r2SCAN+rVV10 run on Ge(111), with one H on each top Ge atom, etch step (*Ge)SiH(OH)2 + HF(g) → *GeH + SiHF(OH)2(g) (HF breaking the last Si-Ge back bond), 1.25 nm² cell (remark: this method missed its lab check on barriers) finished: reaction barrier measured from the adsorbed initial state = 1.44 eV, TS energy relative to isolated reactants = 0.94 eV, ΔE‡_rev (adsorbed products → TS) = 2.35 eV
RPBE//r2SCAN+rVV10 run on adsorbate-free Ti(0001), reaction ZnEt2 → ZnEt* + Et* (dissociative adsorption), 1.19 nm² supercell (remark: r2SCAN+rVV10 missed its lab check on barriers; its electronic state is in doubt; may bind too weakly, as it quenches the slab's magnetism in r2SCAN+rVV10; r2SCAN+rVV10's magnetism here may be an artefact) finished: activation energy with respect to the adsorbed reactant = 0.69 eV
RPBE//r2SCAN+rVV10 run on (0001) surface of β-Si₃N₄ terminated by NH₂ (6.0 nm⁻²) and NH (6.0 nm⁻²), etch step (*N)2(*NH)Si(SH) + HF(g) → (*N)2(*NH)SiF + H2S(g) (HF replacing SH), cell area 1.50 nm² (remark: r2SCAN+rVV10 missed its lab check on barriers) finished: reaction barrier measured from the adsorbed initial state = 2.13 eV
rev-vdW-DF2//r2SCAN+rVV10 run on low-cristobalite SiO₂(101) carrying 4.9 single (Q³) SiOH groups per 100 Å², reaction O-H* + O-Sn(NMe2)3* → (O)2Sn(NMe2)2* + HNMe2 (later ligand exchange; following O-H* + Sn(NMe2)4 → O-Sn(NMe2)3* + HNMe2; the grafted Sn is bonded to one O of the surface), cell area 1.63 nm² (remark: r2SCAN+rVV10 missed its lab check on barriers; a higher saddle may lie on the way; the saddle covers only a later part of the step) finished: Ea = 0.10 eV, overall kinetic barrier (largest E_later − E_earlier over all pairs of states, counting desorption) = 0.23 eV
r2SCAN+rVV10 run on H-terminated 3C-SiC(001)-(2×1), reaction SiHCl(g) + H* → SiH2Cl* (insertion in a surface bond) at a surface Si atom, 1.52 nm² supercell (remark: not checked against measurements) finished: activation energy with respect to the adsorbed reactant = 0.10 eV, ETS relative to separated reactants = -0.67 eV, Ea,rev = 1.58 eV
r2SCAN+rVV10 run on slab of Si(111) in which every first-layer atom is bonded to one OH, etch step (*Si)3Si(OH) + HF(g) + HF(g) → (*Si)2SiF(OH) + *SiH + HF(g) (HF breaking the Si-Si back bond, with a second HF as the proton's relay), cell area 1.15 nm² (remark: this method missed its lab check on barriers) finished: reaction barrier measured from the adsorbed initial state = 2.03 eV, TS energy relative to isolated reactants = 0.34 eV, ΔE‡_rev (adsorbed products → TS) = 1.49 eV
HSE06-D3(BJ)//r2SCAN+rVV10 run on β-ZrF4(100), ligand transfer F* + SiCl4 → Cl* + SiFCl3, which hands Cl to a top Zr atom (originally bonded to 6 F; already with 1 Cl in place of as many F), 1.54 nm² cell (remark: r2SCAN+rVV10 missed its lab check on barriers) finished: reaction barrier with respect to the adsorbed reactant = 0.89 eV, transition state energy with respect to the separated reactants = 0.32 eV, barrier for the reverse step, starting from the adsorbed products = 0.77 eV, overall barrier height with desorption, max(Ej − Ei) for state j after state i = 0.89 eV
r2SCAN+rVV10 run on adsorbate-free RuO₂(110), etch step XeF2(g) → 2 F (each on 1 Ru) + Xe (near the surface, with no covalent bond to it) (XeF2 breaking its Xe-F bond), 1.18 nm² supercell (remark: not checked against measurements; no saddle was found; r2SCAN+rVV10's magnetism here may be an artefact) finished: energy barrier from the start of the reaction path = 0.00 eV
ωB97M-V//r2SCAN+rVV10 run on otherwise H-terminated diamond (111) surface, reaction B(CH3)3(g) → B(CH3)2* + CH3* (dissociative adsorption) at two neighbouring top atoms (bare C and bare C), 0.88 nm² supercell (remark: r2SCAN+rVV10 missed its lab check on barriers; a spin crossing wasn't calculated) finished: activation energy with respect to the adsorbed reactant = 0.28 eV, Ea,rev = 2.59 eV, ΔE‡_overall, largest rise from any state to a subsequent one = 0.28 eV
HSE06-D3(BJ)//r2SCAN+rVV10 run on H-covered InN(0001) surface with (2×2) periodicity and N adatoms, reaction GeH4(g) + H* → GeH3* + H2(g) (exchange with a surface group; the molecule's H atom bonds to the surface group's H atom, and the rest of the molecule stays on the surface) at a surface N adatom, 1.30 nm² supercell (remark: not checked against measurements) finished: Ea,fwd, largest local-minimum-to-saddle rise = 1.59 eV, ETS relative to separated reactants = 1.11 eV, Eb,rev from an intermediate state = 2.33 eV, overall kinetic barrier for reaction and desorption (largest cumulative climb between any state and a later one) = 1.59 eV
r2SCAN+rVV10 run on amorphous Ta2O5 with 4.7 OH per nm², reaction O-H* + O-HfCl3* → (O)2HfCl2* + HCl (later ligand exchange; following O-H* + HfCl4 → O-HfCl3* + HCl; the grafted Hf is bonded to two O and one OH of the surface), 1.27 nm² cell (remark: this method missed its lab check on barriers; may be largely strain; one patch of a glass that a learned potential made) finished: Ea = 0.98 eV, Eb,rev from an intermediate state = 0.21 eV, overall kinetic barrier for reaction and desorption (largest cumulative climb between any state and a later one) = 1.15 eV
rev-vdW-DF2//r2SCAN+rVV10 run on sixfold-coordinated site on the α-AlF₃ (011̄2) surface, ligand transfer F* + SnCl4 → Cl* + SnFCl3, which hands Cl to a top Al atom (originally bonded to 6 F), 1.92 nm² supercell (remark: r2SCAN+rVV10 missed its lab check on barriers; a higher saddle may lie on the way; a lower path may exist; the saddle may be that of another motion) finished: reaction barrier with respect to the adsorbed reactant = 1.10 eV, transition state energy with respect to the separated reactants = -0.01 eV, barrier for the reverse step, starting from the adsorbed products = 0.99 eV, overall barrier height with desorption, max(Ej − Ei) for state j after state i = 1.78 eV
rev-vdW-DF2//r2SCAN+rVV10 run on HfF₄ (100), ligand transfer F* + BCl3 → Cl* + BFCl2, which hands Cl to a top Hf atom (originally bonded to 6 F; already with 1 Cl in place of as many F), 1.52 nm² supercell (remark: r2SCAN+rVV10 missed its lab check on barriers; no saddle was found) finished: reaction barrier with respect to the adsorbed reactant = 0.37 eV
r2SCAN+rVV10 run on Si₀.₅Ge₀.₅(100) surface with OH on the Si atom and H on the Ge atom of every dimer, on alternating sides of the dimer row, etch step (*Ge)2(*GeH)Si(OH) + HF(g) + HF(g) → (*Ge)2SiF(OH) + *GeH2 + HF(g) (HF breaking the Si-Ge dimer bond, with a second HF as the proton's relay), cleavage of the 2.46 Å bond of the Si initially coordinated by O at 1.66 Å and Ge at 2.39, 2.39 and 2.46 Å, cell area 1.22 nm² (remark: this method missed its lab check on barriers; a higher saddle may lie on the way; one random arrangement of the alloy) finished: reaction barrier measured from the adsorbed initial state = 1.54 eV, TS energy relative to isolated reactants = 0.11 eV, ΔE‡_rev (adsorbed products → TS) = 2.03 eV
r2SCAN+rVV10 run on amorphous ZrO2, reaction Zr-O + H2S → Zr-SH + H-O of one molecule with one Zr-O bond, at one 2.01 Å bond picked for a low transition state, with the attacked Zr bonded to 6 O, and the leaving O to 3 Zr at angles of 99° and 151° to the bond (remark: barely checked against measurements; a learned potential made the glass; other bonds change too; probably about 0.2 eV too low, to judge by coupled cluster on molecules; the search is unsure in glasses with a metal; the highest of 2 saddles; includes the molecule's move from another atom, where it may react more easily; next to no barrier is left with zero-point energy; the attacked bond doesn't fully break; a higher saddle may lie on the way) finished: activation energy relative to the molecule's lowest-energy state next to the bond = 0.03 eV
RPBE//r2SCAN+rVV10 run on hydroxylated monoclinic HfO₂(1̄11) with 2.3 terminal and 2.3 bridging OH/nm², reaction O-H* + O-Sn(NMe2)3* → (O)2Sn(NMe2)2* + HNMe2 (later ligand exchange; following O-H* + Sn(NMe2)4 → O-Sn(NMe2)3* + HNMe2; the grafted Sn is bonded to two O of the surface), 1.31 nm² supercell (remark: r2SCAN+rVV10 missed its lab check on barriers) finished: Ea = 1.14 eV, ΔE‡_rev (adsorbed products) = 0.74 eV
HSE06-D3(BJ)//r2SCAN+rVV10 run on ZnF₂(110) + 1 ZnF₂ unit, ligand transfer F* + Sn(acac)2 → acac* + SnF(acac), which hands acac to the added Zn atom (originally bonded to 5 F), 1.65 nm² supercell (remark: r2SCAN+rVV10 missed its lab check on barriers; a higher saddle may lie on the way; a lower path may exist; the saddle covers only a later part of the step) finished: energy barrier from the start of the reaction path = 0.84 eV, transition state energy with respect to the separated reactants = -1.23 eV
r2SCAN+rVV10 run on hydroxylated α-Al₂O₃ substrate, (0001) face, bridging OH site density 15.3 nm⁻², reaction O-H* + Cu(dmap)2 → O-Cu(dmap)* + Hdmap (first ligand exchange; dmap = 1-dimethylamino-2-propoxo), 1.37 nm² supercell (remark: this method missed its lab check on barriers; a higher saddle may lie on the way) finished: activation energy with respect to the adsorbed reactant = 1.11 eV, ETS relative to separated reactants = -0.58 eV, ΔE‡_rev (adsorbed products) = 0.09 eV, overall kinetic barrier for reaction and desorption (largest cumulative climb between any state and a later one) = 1.86 eV
rev-vdW-DF2//r2SCAN+rVV10 run on hydroxylated wurtzite ZnO(0001) with 5.6 bridging OH/nm², reaction OH* + H2S → SH* + H2O (surface group's replacement), 1.08 nm² supercell (remark: not checked against measurements; a barrierless path may exist; a higher saddle may lie on the way; the polar slab has an unscreened field; the product isn't quite the equation's; the saddle covers only a later part of the step) finished: energy barrier measured from the start of the path = 0.35 eV, ETS relative to separated reactants = -1.28 eV
r2SCAN+rVV10 run on clean In₀.₂₅Ga₀.₇₅N (101̄0) facet, reaction Ga(CH3)3(g) → Ga(CH3)2* + CH3* (dissociative adsorption; Ga(CH3)2 goes to the N atom and CH3 to the Ga atom) at two bonded surface atoms (bare Ga and bare N), 1.39 nm² supercell (remark: this method missed its lab check on barriers; a barrierless path may exist; one random arrangement of the alloy; the saddle may be that of another motion) finished: activation energy with respect to the adsorbed reactant = 0.06 eV, ETS relative to separated reactants = -1.78 eV, Ea,rev = 0.78 eV